DFT results

DFT (r2SCAN) predicts that Y2NOCl (P3m1, No. 156) (remark: doubtful) has a directionally averaged hole effective mass (harmonic mean) of 1.134 mₑ.
hybrid DFT (HSE06) predicts that Ca3Al3Sn2NbO14 (P321, No. 150) (remark: doubtful) has a directionally averaged hole effective mass (harmonic mean) of 2.532 mₑ.
DFT (PBEsol) predicts that Lu2Pt2O7 (Fd-3m) (-3.6% biaxial strain in the (111) plane) has a directionally averaged hole effective mass (harmonic mean) of 1.373 mₑ, a median optical transition energy of 5.635 eV, an E(ε) − E(0) of 39.09 meV atom⁻¹ and a mean in-plane stress σ_∥ (positive = tensile) of -15.12 GPa.
DFT (r2SCAN) gives MgZn4STe4 (I-4m2, No. 119) (+3% [110] uniaxial strain) a directionally averaged hole effective mass (harmonic mean) of 0.304 mₑ, an E(ε) − E(0) of 3.254 meV atom⁻¹ and a σ (uniaxial, tension positive) of 1.332 GPa.
DFT (PBEsol) predicts that MgPb2ZnS4 (I-4) has a directionally averaged hole effective mass (harmonic mean) of 0.756 mₑ.
DFT-LDA predicts that CdI2-type SiS2 (P-3m1) (at 2 GPa) has a directionally averaged hole effective mass (harmonic mean) of 0.513 mₑ.
EV93 gives Sn3Cd2S5 (R3m) a directionally averaged hole effective mass (harmonic mean) of 0.882 mₑ.
PBEsol+D3(BJ) predicts that KMgBiI6 (P312, No. 149) (under 3 GPa pressure) has a directionally averaged hole effective mass (harmonic mean) of 0.860 mₑ.
r2SCAN+D3(BJ) predicts that Sb4TeSe3Cl4 (P3m1, No. 156) (under biaxial strain of -2.4% in the (0001) plane, other dimensions fixed) has a directionally averaged hole effective mass (harmonic mean) of 0.682 mₑ, an E(ε) − E(0) of 6.813 meV atom⁻¹ and a mean in-plane stress σ_∥ (positive = tensile) of -1.655 GPa.
HSE06+D3(BJ) predicts that C12H4N2Se2 (P-1) (remark: doubtful) has a directionally averaged hole effective mass (harmonic mean) of 2.829 mₑ.
HLE17 gives Ca2CdO2I2 (C2/m, No. 12) a directionally averaged hole effective mass (harmonic mean) of 0.836 mₑ and a median optical transition energy of 7.238 eV.
r2SCAN+D3(BJ) predicts that C6H8N2O2 (P2_1/c, No. 14) (under 2 GPa pressure) has a directionally averaged hole effective mass (harmonic mean) of 2.221 mₑ.
DFT (r2SCAN) predicts that Y2CdS4 thiospinel has a directionally averaged hole effective mass (harmonic mean) of 0.566 mₑ.
r2SCAN+D3(BJ) gives C8H4N2S2 (P2_1/c, No. 14) (under 6 GPa pressure) a directionally averaged hole effective mass (harmonic mean) of 1.615 mₑ.
MGGAC gives Ge2SeTe (Pmn2_1, No. 31) a directionally averaged hole effective mass (harmonic mean) of 0.233 mₑ.
DFT (PBEsol) predicts that SrSc2HfO6 (P4/mmm) (remark: doubtful) has a directionally averaged hole effective mass (harmonic mean) of 0.979 mₑ.